DFT results

We ran rev-vdW-DF2 on the reaction C2H5* → C2H4* + H* on Rh(111) (remark: this method missed its lab check) and found that its transition-state energy relative to the adsorbed reactant is 0.36 eV.
We ran harmonic transition-state theory on r²SCAN+rVV10//rev-vdW-DF2 on ring opening of adsorbed cyclo[CCHCHCHCHCH] to CHCHCHCHCHC* on Ni(111) (remark: the same calculation in rev-vdW-DF2 missed its lab check on barriers) and found that its log10 of the rate constant of the forward reaction in s⁻¹ at 200 °C is 5.7, its log10 of the rate constant of the forward reaction in s⁻¹ at 300 °C is 7.0, its log10 of the rate constant of the forward reaction in s⁻¹ at 400 °C is 7.9 and its log10 of the reverse rate constant in s⁻¹ at 300 °C is 7.3.
When the reaction [C4H10O2Si]H* + HfCl4 → [C4H10O2Si]HfCl3* + HCl at a full inhibitor layer of butyltrihydroxysilane (bound by Si(nBu)(OH)3 + H* → SiC4H11O2* + H2O; 2.8 per nm²), less one molecule per cell, on amorphous SiO$_{2}$ with 4.1 OH per 100 Å² of surface (1.45 nm² cell) is calculated with r²SCAN+rVV10 (remark: one patch of a glass that a learned potential made; the slab has a lower form), the Bader partial charge on the reacting O atom in the transition-state structure is -1.50 e, the Bader partial charge on the reacting H atom in the transition-state structure is 0.46 e, the Bader partial charge on the reacting Hf atom in the transition-state structure is 2.55 e and the Bader partial charge on the reacting Cl atom in the transition-state structure is -0.48 e.
We ran PBEsol on perovskite-type CaTiO$_{3}$ in which yttrium replaces 2 of the calcium atoms and aluminum replaces 2 of the titanium atoms in 8 formula units (one quasi-random cell, stress-free, space group P1, pseudocubic axes a ≤ b ≤ c) (remark: not checked against measurements; the perovskite cell's tilts and polarity may come from its cation order; includes local shifts around the defects) and found that its mean polar off-centring of titanium along the a axis is 0.015 Å, its mean polar off-centring of titanium along the b axis is 0.035 Å and its average c-axis polar displacement of titanium atoms is 0.017 Å.
We ran HSE06 on the fluorine interstitial (F$_{i}$) in anatase (titania) and found that its nearest-neighbour distance d$_{NN}$ of F (neighbour: Ti), charge -1 is 2.04 Å.
We ran r²SCAN+rVV10//rev-vdW-DF2 on BO* → B* + O* on Al-terminated RuAl(100) (remark: the same calculation in rev-vdW-DF2 missed its lab check) and found that its transition-state energy relative to the adsorbed reactant is 2.17 eV.
We ran r2SCAN on P at the Cu(111)/β-Si$_{3}$N$_{4}$(0001) coincidence interface (one solute atom per 0.50 nm², matched at 9:1 surface cells, rotated by 0°, Si3N4 strained by -0.3% and -0.3%) (remark: this method missed its lab check; an idealized interface, with no sites tried inside the Si3N4; may not be fully relaxed; the conductor would break within itself first; the fracture surfaces are metastable; includes a transfer of charge that parted faces wouldn't have) and found that its Rice-Wang embrittlement energy per solute atom, signed negative for embrittlers and positive for cohesion enhancers, solute ending up on the Si$_{3}$N$_{4}$ fracture surface is 0.17 eV and its segregation-induced change in W$_{sep}$ per unit area (solute staying on the Si$_{3}$N$_{4}$ fracture surface) is 0.05 J m-2.
When As on Ga's site next to Be on Ga's site in zinc-blende GaAs [F-43m] (charge -1, Cs symmetry, local vibrational mode: the 3rd highest of 3) is calculated with r2SCAN (remark: less sure, as it changed much in a smaller cell), the harmonic wavenumber is 469 cm^-1.
When the gas-phase dissociative ionization e⁻ + Al(iPr)3 → Al(iPr)2⁺ + iPr + 2 e⁻ is calculated with r²SCAN-D4//ωB97X-D3(BJ) (remark: not checked against measurements), the thermochemical threshold at 0 K is 8.72 eV.
We ran ωB97M-V//ωB97X-D3(BJ) on the reaction of RuOF$_{4}$ with SiH$_{4}$ to form RuO(SiH$_{3}$)F$_{3}$ and HF in the gas phase (remark: not checked against measurements; a species has a lower, rearranged form) and found that its enthalpy change of the reaction at 298 K is -114.5 kJ/mol, its reaction Gibbs energy Δ$_{r}$G at 100 °C and 1 bar is -122.4 kJ/mol, its reaction Gibbs energy Δ$_{r}$G at 200 °C and 1 bar is -124.6 kJ/mol, its reaction Gibbs energy Δ$_{r}$G at 300 °C and 1 bar is -127.0 kJ/mol and its reaction Gibbs energy Δ$_{r}$G at 400 °C and 1 bar is -129.6 kJ/mol.
We ran r²SCAN+rVV10 on a rutile cell of 8 TiO$_{2}$ formula units in which germanium replaces 1 of the titanium atoms ((110) film at -2% biaxial strain, space group C2/m) (remark: not checked against measurements; for one orientation of the dopants) and found that its strain energy relative to the unstrained cell is 48.7 meV per formula unit and its mean in-plane stress (positive for tension) is -13.0 GPa.
We ran PBE0-D3(BJ)//ωB97X-D3(BJ) on the gas-phase dissociative ionization e⁻ + Co(MeCp)(CO)2 → Co(MeCp)(CO)⁺ + CO + 2 e⁻ (remark: not checked against measurements; the double hybrid and the other functionals disagree; a ground state's spin is unsure) and found that its thermochemical threshold at 0 K is 8.51 eV.